{"compound": "hexagonal gallium mononitride", "system": "defect pair of a vacancy on the Ga sublattice and a H interstitial defect, charge -2, Cs symmetry, local vibrational mode: the highest of 4, mainly a stretch of N-H", "method": "r2SCAN", "isotope shift of the harmonic wavenumber (D in place of the defect's H) [cm-1]": -871.7, "harmonic H/D wavenumber ratio (D in place of the defect's H)": 1.368, "isotope shift of the harmonic wavenumber (¹⁵N in place of ¹⁴N at an N 1.03 Å from the defect's H) [cm-1]": -7.1}
{"compound": "alpha-Al2O3", "space_group": "R-3c", "system": "La on Al's site next to interstitial H, charge +1, C1 symmetry, local vibrational mode: the highest of 2, mainly a stretch of O-H", "method": "r2SCAN", "remark": "rough, as the stretch pulls hard on its neighbours", "isotope shift of the harmonic wavenumber (D in place of the defect's H) [cm-1]": -919.5, "harmonic H/D wavenumber ratio (D in place of the defect's H)": 1.376, "isotope shift of the harmonic wavenumber (¹⁸O in place of ¹⁶O at an O 0.98 Å from the defect's H) [cm-1]": -10.2}
{"compound": "monoclinic hafnium(IV) oxide", "system": "defect pair of a C substitutional on O and a Ti substitutional on Hf, charge +4, at a 3-fold site of O, C1 symmetry, local vibrational mode: the highest of 3, mainly a stretch of O-C", "method": "r2SCAN", "remark": "its lab check passed, but had no case like this", "isotope shift of the harmonic wavenumber (¹³C in place of ¹²C at the defect's C) [cm-1]": -32.1, "isotope shift of the harmonic wavenumber (¹⁸O in place of ¹⁶O at an O 1.29 Å from the defect's C) [cm-1]": -26.4}
{"compound": "4H-carborundum", "system": "defect pair of antisite C on the Si sublattice and a P substitutional on Si, 4H polytype, charge +1, C1 symmetry, local vibrational mode: the 7th highest of 7, in a phonon gap", "method": "r2SCAN", "remark": "its lab check passed, but had no case like this", "isotope shift of the harmonic wavenumber (¹³C in place of ¹²C at the defect's C) [cm-1]": -0.5}
{"compound": "alpha-quartz SiO2", "space_group": "P3221", "system": "Ge on Si's site next to interstitial H, charge -1, C1 symmetry, local vibrational mode: the highest of 2, mainly a stretch of O-H", "method": "r2SCAN", "remark": "the structure may be metastable in r2SCAN; rough, as the stretch pulls hard on its neighbours", "isotope shift of the harmonic wavenumber (D in place of the defect's H) [cm-1]": -891.4, "harmonic H/D wavenumber ratio (D in place of the defect's H)": 1.370, "isotope shift of the harmonic wavenumber (¹⁸O in place of ¹⁶O at an O 0.98 Å from the defect's H) [cm-1]": -11.4}
{"compound": "c-elemental silicon", "system": "defect pair of S on a lattice site and an O interstitial defect, charge 0, Cs symmetry, local vibrational mode: the highest of 2, an asymmetric Si-O-Si stretch", "method": "r2SCAN", "isotope shift of the harmonic wavenumber (¹⁸O in place of ¹⁶O at the defect's O) [cm-1]": -41.4, "isotope shift of the harmonic wavenumber (³⁰Si in place of ²⁸Si at a Si 1.65 Å from the defect's O) [cm-1]": -4.6}
{"compound": "hafnium zirconate", "space_group": "Pc", "system": "defect pair of an Al substitutional on Hf and a H interstitial defect, polar orthorhombic phase, Hf and Zr in alternate (001) planes, charge -2, C1 symmetry, local vibrational mode: the 2nd highest of 3", "method": "r2SCAN", "isotope shift of the harmonic wavenumber (D in place of the defect's H) [cm-1]": -306.3, "harmonic H/D wavenumber ratio (D in place of the defect's H)": 1.352}
{"compound": "monoclinic zirconium(IV) oxide", "space_group": "P2_1/c", "system": "defect pair of a Cl substitutional on O and a H interstitial defect, charge 0, at a 3-fold site of O, C1 symmetry, local vibrational mode: the highest of 3", "method": "r2SCAN", "isotope shift of the harmonic wavenumber (D in place of the defect's H) [cm-1]": -434.2, "harmonic H/D wavenumber ratio (D in place of the defect's H)": 1.398}
{"compound": "2H-tungsten(IV) sulfide", "space_group": "P6_3/mmc", "system": "defect pair of a Cl substitutional on S and a N substitutional on S, 2H polytype, at the measured lattice, charge 0, C3v symmetry, local vibrational mode: the 2nd highest of 3", "method": "r2SCAN", "isotope shift of the harmonic wavenumber (¹⁵N in place of ¹⁴N at the defect's N) [cm-1]": -17.8, "isotope shift of the harmonic wavenumber (³⁷Cl in place of ³⁵Cl at a nearby Cl) [cm-1]": -0.6}
{"compound": "bixbyite In2O3", "space_group": "Ia-3", "system": "N on O's site next to a vacancy of In, charge +2, C1 symmetry, local vibrational mode: the highest of 3 found about its light atoms", "method": "r2SCAN", "remark": "its lab check passed, but had no case like this; the defect has a further local mode, which wasn't calculated", "isotope shift of the harmonic wavenumber (¹⁵N in place of ¹⁴N at the defect's N) [cm-1]": -22.2, "isotope shift of the harmonic wavenumber (¹⁸O in place of ¹⁶O at an O 1.25 Å from the defect's N) [cm-1]": -24.6}
{"compound": "zinc-blende aluminium arsenide", "space_group": "F-43m", "system": "defect pair of an O substitutional on As and a H interstitial defect, charge 0, Cs symmetry, local vibrational mode: the 5th highest of 10 found about its light atoms", "method": "r2SCAN", "remark": "further local modes may be missing", "isotope shift of the harmonic wavenumber (¹⁸O in place of ¹⁶O at the defect's O) [cm-1]": -12.3}
{"compound": "beta-gallium sesquioxide", "system": "defect pair of a vacancy on the Ga sublattice and a H interstitial defect, charge -1, at a 4-fold site of Ga, Cs symmetry, local vibrational mode: the highest of 2, mainly a stretch of O-H", "method": "r2SCAN", "isotope shift of the harmonic wavenumber (D in place of the defect's H) [cm-1]": -973.0, "harmonic H/D wavenumber ratio (D in place of the defect's H)": 1.374, "isotope shift of the harmonic wavenumber (¹⁸O in place of ¹⁶O at an O 0.97 Å from the defect's H) [cm-1]": -11.6}
{"compound": "β-trisilicon tetranitride", "system": "C substitutional on Si, charge -2, C1 symmetry, local vibrational mode: the highest of 2 found about its light atoms, mainly a stretch of N-C, in a phonon gap", "method": "r2SCAN", "remark": "its lab check passed, but had no case like this; the defect has a further local mode, which wasn't calculated", "isotope shift of the harmonic wavenumber (¹³C in place of ¹²C at the defect's C) [cm-1]": -4.0, "isotope shift of the harmonic wavenumber (¹⁵N in place of ¹⁴N at an N 1.53 Å from the defect's C) [cm-1]": -8.5}
{"compound": "zinc-blende GaAs", "space_group": "F-43m", "system": "interstitial H next to interstitial H, charge 0, Cs but nearly D2d symmetry, local vibrational mode: the 4th highest of 4, mainly a rattling of the whole H2 molecule", "method": "r2SCAN", "isotope shift of the harmonic wavenumber (D in place of H at both of the defect's H) [cm-1]": -177.1, "harmonic H/D wavenumber ratio (D in place of H at both of the defect's H)": 1.401}
{"compound": "InGaZnO4", "space_group": "P2/m", "system": "Si on Ga's site next to interstitial O, Ga and Zn ordered in rows, charge +1, C1 but nearly Cs symmetry, local vibrational mode: the 2nd highest of 4, mainly a stretch of O-Si", "method": "r2SCAN", "remark": "its lab check passed, but had no case like this", "isotope shift of the harmonic wavenumber (³⁰Si in place of ²⁸Si at the defect's Si) [cm-1]": -10.5, "isotope shift of the harmonic wavenumber (¹⁸O in place of ¹⁶O at an O 1.69 Å from the defect's Si) [cm-1]": -12.7}
{"compound": "zinc telluride", "space_group": "F-43m", "system": "defect pair of a N substitutional on Te and a H interstitial defect, charge 0, C3v symmetry, local vibrational mode: the highest of 5, mainly a stretch of N-H", "method": "r2SCAN", "isotope shift of the harmonic wavenumber (D in place of the defect's H) [cm-1]": -903.4, "harmonic H/D wavenumber ratio (D in place of the defect's H)": 1.370, "isotope shift of the harmonic wavenumber (¹⁵N in place of ¹⁴N at the defect's N) [cm-1]": -7.2}